r2SCAN predicts that HfV2N (P4/nmm) has a lowest Γ-point phonon frequency excluding acoustic modes (imaginary reported as negative) of 81.11 cm-1.